Calculations on the (11-20) surface plane of PdNi2InSb (space group P3m1) (slab thickness = 8.4 Å) with r2SCAN+rVV10 yield a work function φ of 4.71 eV.